Formula & Symmetry & System & Functional & Remark & Computed energy gap [eV] & experimental value \\
\hline
(100) HfSiO surface & P4/nmm, no. 129 & film 6.5 angstroms in thickness & DFT (PBE) & - & 0.00 & - \\
TiSnS$_4$ & P2/m, no. 10 & ultrathin sheet, number of layers: 1 & rVV10 & - & 0.00 & - \\
ordered Ge$_{0.5}$Sn$_{2.5}$N$_4$ & Pm, no. 6 & - & HSE06@PBE & - & 1.41 & - \\
(001) TiSi2-type TiGe$_2$ surface & - & film 6.6 angstroms in thickness & DFT (PBE) & - & 0.00 & bulk TiGe2 (Fddd): band gap = 0 eV (metallic, no gap) \\
BaTe & - & (110) film, about 10 Å thick, with Cd for the outermost Ba & PBE0@PBE & - & 1.57 & - \\
NaCl-type YSb & - & - & DFT (r2SCAN) & - & 0.00 & - \\
2H-WTe2 & P63/mmc & sheet, 1 layer & HSE06@PBE & - & 1.51 & WTe2 (1T', 6-layer polytype): band gap = 0.06 eV (quantum spin Hall monolayer on bilayer graphene/6H-SiC, ARPES) \\
ordered Hf$_{0.6}$Zr$_{0.4}$S$_{1.8}$Se$_{0.2}$ & Cm, no. 8 & ultrathin sheet, 2-layer & r²SCAN+D3(BJ) & - & 1.30 & - \\
ordered Hf$_{0.5}$Zr$_{0.5}$O$_2$ & P2$_1$/m, no. 11 & - & DFT-LDA & - & 4.13 & - \\
Ti2C & Fd-3m & (001) surface, 8.6 Å film & DFT (PBEsol) & - & 0.00 & - \\
MgCl$_2$ & Pmma, no. 51 & ultrathin sheet, number of layers: 1 & r²SCAN+D3(BJ) & - & 5.49 & bulk MgCl2 (R-3m): band gap = 9.2 eV \\
(101) CaFe$_2$P$_2$ surface & I4/mmm, no. 139 & film 10.7 angstroms in thickness & vdW-DF & doubtful & 0.00 & - \\